| compound | symmetry | system | theory | result |
|---|---|---|---|---|
| BaPdAl | No. 198 | - | DFT-r2SCAN | density 5.40 g/cm³; cohesive energy 3.89 eV/atom; states at Fermi level 0.644 per eV per atom |
| Pt₈PTe₇ | No. 115 | - | DFT-r2SCAN | magnetic moment 0.0 μB per atom |
| RbHf₃TiN₅ | No. 160 | - | DFT-PBEsol | formation energy -1.6 eV per atom |
| CoIr2Pt2Al4 | I4/mmm | (001) surface | DFT-r2SCAN | surface energy 1.6 J/m² |
| In₃W₂Se₇ | No. 174 | - | DFT-r2SCAN | formation energy -0.6 eV per atom |
| MoFeSn | No. 216 | - | DFT-HSE06 | calculated least direct gap 1.19 eV; calculated band gap with spin-orbit coupling 0.47 eV |
| ZnSe₂O₅ | No. 60 | temperature: 300, carriers: holes, doping: 19 | strained cells' stresses (r2SCAN+rVV10) | longitudinal modulus, as AMSET was given it 118 GPa |
| K₂MgAu₉ | No. 187 | - | DFT-r2SCAN | volume 21 Å³ per atom |